Computed values

## Nb₃Pd₂Cu [P4/mmm, #123]
r2SCAN meta-GGA results
width of hyperbolic range: 0.00 eV
mean interband ε2 from 800 to 2500 nm: 55

## BaCaAu₄Bi₂ [R-3m, #166]
r²SCAN+rVV10 results
width of hyperbolic range: 0.00 eV
mean interband ε2 from 800 to 2500 nm: 38

## Sr2Rh3Sb [P63/mmc]
r2SCAN meta-GGA results
width of hyperbolic range: 0.00 eV
mean interband ε2 from 800 to 2500 nm: 37

## ZnIn2 [I4/mcm]
r2SCAN meta-GGA results
width of hyperbolic range: 0.00 eV
mean interband ε2 from 800 to 2500 nm: 82